Ca5AlTi3TaSi5O25 (P-1) by DFT-HSE06 => volume 12 Å³/atom